compound, space group, functional, result
HfNi3Si4, No. 6, PET-OMat-S (machine-learned potential), energy of formation -0.42 eV/atom
PbSb3, No. 166, DFT (r2SCAN), energy of formation -0.01 eV/atom
TiNiCu4Al2, No. 47, DFT (PBEsol), lowest optical phonon at the zone centre (negative if imaginary) 96.37 cm⁻¹
Mg2Ga2O2Se3, No. 164, HSE06+D3(BJ), energy of formation -1.48 eV/atom